Calculated properties

Formula	Space group	System	Theory	Computed lowest direct bandgap [eV]
HfSiO4	Cmmm	on the lattice of HfGeO4	HSE06@PBE	3.651